{"formula": "HfSiO₄ (hafnium orthosilicate)", "sg": "I4₁/amd", "case": "Alᵢ, most stable configuration on the diffusion path", "xc": "r²SCAN", "remark": "a rival form or path lies close; not checked against measurements", "lowest principal value of the elastic dipole (positive if it expands the crystal) (charge +1, Fermi level at the valence band top) [eV]": 15.3, "middle principal value of the elastic dipole (positive if it expands the crystal) (charge +1, Fermi level at the valence band top) [eV]": 16.9, "highest principal value of the elastic dipole (positive if it expands the crystal) (charge +1, Fermi level at the valence band top) [eV]": 24.4}
{"formula": "wurtzite aluminum nitride", "sg": "P6₃mc", "case": "Be_Al-Ca_Al, most stable geometry for each charge state", "xc": "DD-r2SCAN", "remark": "not checked against measurements", "lowest principal value of the elastic dipole (positive if it expands the crystal) (charge 0) [eV]": -0.5, "middle principal value of the elastic dipole (positive if it expands the crystal) (charge 0) [eV]": 8.5, "highest principal value of the elastic dipole (positive if it expands the crystal) (charge 0) [eV]": 17.1}
{"formula": "α-aluminum oxide", "case": "Y_Al-Zn_Al, most stable geometry for each charge state", "xc": "HSEsol", "remark": "not checked against measurements", "lowest principal value of the elastic dipole (positive if it expands the crystal) (charge -1, Fermi level at the valence band top) [eV]": 19.4, "middle principal value of the elastic dipole (positive if it expands the crystal) (charge -1, Fermi level at the valence band top) [eV]": 34.9, "highest principal value of the elastic dipole (positive if it expands the crystal) (charge -1, Fermi level at the valence band top) [eV]": 39.1}
{"formula": "HfO2", "sg": "Pca21", "case": "La on Hf's site next to Mg on Hf's site, in its lowest form at each charge", "xc": "HSE", "remark": "the pair may not be bound; not checked against measurements", "lowest principal value of the elastic dipole (positive if it expands the crystal) (charge -3, Fermi level at the valence band top) [eV]": 13.1, "middle principal value of the elastic dipole (positive if it expands the crystal) (charge -3, Fermi level at the valence band top) [eV]": 24.6, "highest principal value of the elastic dipole (positive if it expands the crystal) (charge -3, Fermi level at the valence band top) [eV]": 31.6}
{"formula": "low quartz (silicon dioxide)", "case": "C_Si-Hf_Si, most stable geometry for each charge state", "xc": "DD-r2SCAN", "remark": "not checked against measurements", "lowest principal value of the elastic dipole (positive if it expands the crystal) (charge 0) [eV]": -7.2, "middle principal value of the elastic dipole (positive if it expands the crystal) (charge 0) [eV]": -1.9, "highest principal value of the elastic dipole (positive if it expands the crystal) (charge 0) [eV]": 6.4}
{"formula": "silicon-I", "case": "Ga_Si-Feᵢ, most stable geometry for each charge state", "xc": "HSE", "lowest principal value of the elastic dipole (positive if it expands the crystal) (charge +1, Fermi level at the valence band top) [eV]": 5.2, "middle principal value of the elastic dipole (positive if it expands the crystal) (charge +1, Fermi level at the valence band top) [eV]": 5.9, "highest principal value of the elastic dipole (positive if it expands the crystal) (charge +1, Fermi level at the valence band top) [eV]": 7.4}
{"formula": "cubic Sc2O3", "sg": "Ia-3", "case": "N on O's site next to a vacancy of O, in its lowest form at each charge", "xc": "DD-r2SCAN", "remark": "not checked against measurements", "lowest principal value of the elastic dipole (positive if it expands the crystal) (charge +1, Fermi level at the valence band top) [eV]": -0.3, "middle principal value of the elastic dipole (positive if it expands the crystal) (charge +1, Fermi level at the valence band top) [eV]": 6.4, "highest principal value of the elastic dipole (positive if it expands the crystal) (charge +1, Fermi level at the valence band top) [eV]": 7.0}
{"formula": "baddeleyite (zirconium dioxide)", "case": "Sr_Zr-Ti_Zr, most stable geometry for each charge state", "xc": "HSE", "remark": "not checked against measurements", "lowest principal value of the elastic dipole (positive if it expands the crystal) (charge -2, Fermi level at the valence band top) [eV]": 5.7, "middle principal value of the elastic dipole (positive if it expands the crystal) (charge -2, Fermi level at the valence band top) [eV]": 8.7, "highest principal value of the elastic dipole (positive if it expands the crystal) (charge -2, Fermi level at the valence band top) [eV]": 23.8}
{"formula": "ZrSiO₄ (zirconium orthosilicate)", "sg": "I4₁/amd", "case": "Brᵢ, most stable configuration on the diffusion path", "xc": "GGA-PBEsol", "remark": "a rival form or path lies close; not checked against measurements", "lowest principal value of the elastic dipole (positive if it expands the crystal) (charge +1, Fermi level at the valence band top) [eV]": 8.7, "middle principal value of the elastic dipole (positive if it expands the crystal) (charge +1, Fermi level at the valence band top) [eV]": 23.2, "highest principal value of the elastic dipole (positive if it expands the crystal) (charge +1, Fermi level at the valence band top) [eV]": 24.5}
{"formula": "monoclinic gallium(III) oxide", "case": "Ca_Ga-v_Ga, most stable geometry for each charge state", "xc": "r²SCAN", "remark": "the supercell may bias an open shell's anisotropy; not checked against measurements", "lowest principal value of the elastic dipole (positive if it expands the crystal) (charge -1, Fermi level at the valence band top) [eV]": 1.0, "middle principal value of the elastic dipole (positive if it expands the crystal) (charge -1, Fermi level at the valence band top) [eV]": 14.8, "highest principal value of the elastic dipole (positive if it expands the crystal) (charge -1, Fermi level at the valence band top) [eV]": 18.3}
{"formula": "cubic yttria", "case": "Ti_Y, most stable geometry for each charge state", "xc": "HSE", "remark": "not checked against measurements", "lowest principal value of the elastic dipole (positive if it expands the crystal) (charge +1, Fermi level at the valence band top) [eV]": -15.4, "middle principal value of the elastic dipole (positive if it expands the crystal) (charge +1, Fermi level at the valence band top) [eV]": -15.4, "highest principal value of the elastic dipole (positive if it expands the crystal) (charge +1, Fermi level at the valence band top) [eV]": -11.5}
{"formula": "fluorite calcium fluoride", "case": "Fᵢ-Fᵢ, most stable geometry for each charge state", "xc": "HSEsol", "remark": "the supercell may bias an open shell's anisotropy; not checked against measurements", "lowest principal value of the elastic dipole (positive if it expands the crystal) (charge 0) [eV]": 5.9, "middle principal value of the elastic dipole (positive if it expands the crystal) (charge 0) [eV]": 8.7, "highest principal value of the elastic dipole (positive if it expands the crystal) (charge 0) [eV]": 11.2}
{"formula": "4H-silicon carbide", "case": "As_Si-N_C, most stable geometry for each charge state", "xc": "r²SCAN", "remark": "not checked against measurements", "lowest principal value of the elastic dipole (positive if it expands the crystal) (charge 0) [eV]": 0.3, "middle principal value of the elastic dipole (positive if it expands the crystal) (charge 0) [eV]": 1.6, "highest principal value of the elastic dipole (positive if it expands the crystal) (charge 0) [eV]": 21.7}
{"formula": "bixbyite In2O3", "sg": "Ia-3", "case": "C on O's site next to Ti on In's site, in its lowest form at each charge", "xc": "DD-r2SCAN", "remark": "the supercell may bias an open shell's anisotropy; not checked against measurements", "lowest principal value of the elastic dipole (positive if it expands the crystal) (charge +2, Fermi level at the valence band top) [eV]": -3.3, "middle principal value of the elastic dipole (positive if it expands the crystal) (charge +2, Fermi level at the valence band top) [eV]": -0.7, "highest principal value of the elastic dipole (positive if it expands the crystal) (charge +2, Fermi level at the valence band top) [eV]": 4.9}
{"formula": "sphalerite (zinc sulphide)", "case": "In_Zn-v_Zn, most stable configuration on the diffusion path", "xc": "HSE", "remark": "a rival form or path lies close; not checked against measurements", "lowest principal value of the elastic dipole (positive if it expands the crystal) (charge -1, Fermi level at the valence band top) [eV]": 0.3, "middle principal value of the elastic dipole (positive if it expands the crystal) (charge -1, Fermi level at the valence band top) [eV]": 0.8, "highest principal value of the elastic dipole (positive if it expands the crystal) (charge -1, Fermi level at the valence band top) [eV]": 1.1}
{"formula": "body-centered cubic tungsten", "case": "Zr_W-v_W, most stable configuration on the diffusion path", "xc": "r²SCAN", "remark": "the same calculation in PBEsol missed its lab check", "lowest principal value of the elastic dipole (positive if it expands the crystal) [eV]": -6.6, "middle principal value of the elastic dipole (positive if it expands the crystal) [eV]": 0.6, "highest principal value of the elastic dipole (positive if it expands the crystal) [eV]": 0.6}